DFT results

rSCAN gives MgSc₂C₂ (P3̄m1, No. 164) a density of states within about 0.2 eV of the Fermi level of 0.046 states/eV per atom.